{"compound": "ThCr2Si2-type NdCo2Si2", "method": "r2SCAN meta-GGA", "plasma frequency [eV]": 4.09, "rms Fermi velocity [×10⁵ m/s]": 4.67, "resistivity times mean free path [×10⁻¹⁶ Ω m²]": 14.6, "lowest plasma frequency [eV]": 3.40, "highest plasma frequency [eV]": 5.20, "resistivity times mean free path along best axis [×10⁻¹⁶ Ω m²]": 10.1}
{"compound": "ZnNiVO4", "space_group": "C2221", "method": "r2SCAN+U shifted to the HSE06 gap", "onset of direct absorption at 1 per μm [eV]": 2.96, "theoretical onset above band gap [eV]": 0.02, "onset of direct absorption at 10 per μm [eV]": 3.80, "direct absorption at 589 nm [per μm]": 0.00, "efficiency of an ideal solar cell 0.5 μm thick by direct absorption [%]": 4.2}